## borophosphosilicate glass (BPSG) with 3 B and 2 P atoms per 14 Si atoms (Si28B6P4O75 cell), reaction B-O + HBr → B-Br + H-O of one molecule with one B-O bond, at one 1.38 Å bond of the attacked BO3 unit, selected for low transition-state energy, the leaving O bridging 1 B and 1 Si at an angle of 127°
PBE0-D3(BJ) on r2SCAN+rVV10 geometries results
remark: barely checked against measurements; the glass is a bond-switching model; probably about 0.2 eV too low, to judge by coupled cluster on molecules
E(TS) − E(free molecule) − E(empty glass): 0.73 eV
activation energy relative to the molecule's lowest-energy state next to the bond: 1.25 eV

## amorphous hydrogenated silicon with 10 at.% hydrogen content (simulated as H12Si108), reaction Si-H + NH3 → Si-NH2 + H2 of one molecule with one Si-H bond, site-averaged over 3 representative bonds
r2SCAN+rVV10 results
remark: barely checked against measurements; a learned potential made the glass; some cells of the glass have a lower form; probably about 0.2 eV too low, to judge by coupled cluster on molecules
E(TS) − E(free molecule) − E(empty glass): 1.25 eV

## silicon-rich a-SiN:H ([H] = 13 at.%, cell composition Si52N56H16), reaction Si-Si + HCl → Si-Cl + H-Si of one molecule with one Si-Si bond, at one 2.43 Å bond picked for a low transition state, with the attacked Si bonded to 1 H, 2 N and 1 Si, and the leaving Si to 3 N and 1 Si at angles of 91°, 98° and 145° to the bond
r2SCAN on r2SCAN+rVV10 geometries results
remark: barely checked against measurements; the glass is a bond-switching model; probably about 0.2 eV too low, to judge by coupled cluster on molecules
E(TS) − E(free molecule) − E(empty glass): 1.12 eV
activation energy relative to the molecule's lowest-energy state next to the bond: 1.24 eV

## GeO2 with an amorphous structure, reaction Ge-O + NH3 → Ge-NH2 + H-O of one molecule with one Ge-O bond, lowest obtained in a survey of bonds of the same type
r2SCAN+rVV10 results
remark: barely checked against measurements; a learned potential made the glass; probably about 0.2 eV too low, to judge by coupled cluster on molecules; not counting bonds whose product is barely a minimum
E(TS) − E(free molecule) − E(empty glass): -0.15 eV